First-principles data

Compound	Symmetry	System	Theory	Remark	Result	experiment
polar o-HfO2 with 6.25% of the cations replaced by In and 1.56% of the O sites left vacant as compensation	-	stress-free, one Hf30In2O63 SQS, monodomain, 1 = long axis, 3 = polarization direction with fluorite as the nonpolar reference	r2SCAN	not checked against measurements	piezoelectric modulus e33 -1.09 C/m²; piezoelectric modulus e31 -1.63 C/m²; piezoelectric modulus e32 -1.23 C/m²; piezoelectric modulus e15 -0.20 C/m²; piezoelectric modulus e24 0.59 C/m²	-
amorphous WO3 (a proxy for native W oxide) versus amorphous HfO2 at OH surface densities of 4.1 and 6.7 nm⁻² respectively	-	initial uptake of tetrakis(dimethylamido)hafnium after the inhibitor butanethiol (100 Pa; a layer with a one-molecule gap in each cell wherever it stays), p_precursor = 10 Pa	transition-state theory on HSE06-D3(BJ)//r2SCAN+rVV10 (no better than guessing on published processes)	r2SCAN+rVV10 missed its lab check on sticking probabilities; first steps on ideal surfaces, not a film's selectivity; one patch of a glass that a learned potential made; the limits are for a further step that takes 1 s or no time; this approach missed its lab check on selectivity; uptake on HfO2 is rough; uptake on oxidised W is rough	lower end of the estimated range of log10 of the oxidised W versus HfO2 uptake-rate ratio at 350 °C 0.0; upper limit of the base-10 logarithm of the uptake rate on oxidised tungsten relative to HfO2 at 350 °C 1.4	-
Si0.5Ge0.5(001) 2×1 surface with spectator H adatoms away from the reaction site	-	reaction SiHCl3(g) → SiHCl2* + Cl* (dissociative adsorption) at the two atoms of one dimer (bare Si and bare Si), 2.46 nm² supercell	transition-state theory on RPBE//r2SCAN+rVV10	r2SCAN+rVV10 missed its lab check on barriers; one random arrangement of the alloy	log₁₀ of the rate of crossing the barrier from the gas, per free site, in s⁻¹, at p = 1 Torr and T = 400 °C -2.9; log₁₀ of the rate of crossing the barrier from the gas, per free site, in s⁻¹, at p = 1 Torr and T = 600 °C -1.9; log₁₀ of the rate of crossing the barrier from the gas, per free site, in s⁻¹, at p = 1 Torr and T = 800 °C -1.2; log₁₀ of the rate of crossing the barrier from the gas, per free site, in s⁻¹, at p = 1 Torr and T = 1000 °C -0.7	-
cubic diindium trioxide	-	Cr on the In site, C2-symmetric In site, charge +1, 2 unpaired electrons, no free-carrier scattering, 1e20 defects/cm³	r2SCAN + T-matrix and Boltzmann transport	this method missed its lab check on dopants that give free carriers; the defect's scattering is probably a little low; leaves out scattering by the defect's spin or reorientation	lattice thermal conductivity κL at 300 K including only the force-constant perturbation of the defect 12.7 W/(m·K)	-
perovskite phase of CaZrO3	-	(110) epilayer, +2% equibiaxial strain, Pnma	r2SCAN+rVV10	not checked against measurements	computed bandgap 4.6 eV	-
the aqueous cleavage of the Si-Ge bond of SiH2F-GeH3 (a cluster model of SiGe) by F⁻	-	3 further explicit waters, etchant at 1 mol/L, associative path	PBE0-D3(BJ)/SMD//B3LYP-D4	this method missed its lab check; ωB97M-V's barriers for Ge and SiGe are far above those from measured etch rates	maximum Gibbs energy rise from the reactants or any minimum to a later transition state at 25 °C 53.6 kJ/mol; log10 k (Eyring, per bond, k in s⁻¹, 25 °C, 1 M etchant) 3.4	-
zircon-type hafnium(IV) silicate	-	Mo interstitial	DD-RSH-CAM	a lower state may be missing; less sure for a partly filled d or f shell; this method missed its lab check	(5+/3+) CTL above the VBM 2.87 eV; (5+/3+) CTL below the CBM 6.00 eV; (3+/2+) CTL above the VBM 4.19 eV; (3+/2+) CTL below the CBM 4.68 eV; (2+/+) CTL above the VBM 5.38 eV; (2+/+) CTL below the CBM 3.48 eV	-
hexagonal vanadium disilicide	P6222, #180	(10-12) facet, outer planes as cut: Si/VSi/V/VSi at depths of 0.0/0.4/0.8/1.2 Å	r2SCAN+rVV10//rev-vdW-DF2	not checked against measurements	vacuum work function 4.5 eV	VSi2 (P6222): work function 3.2 eV (298 K)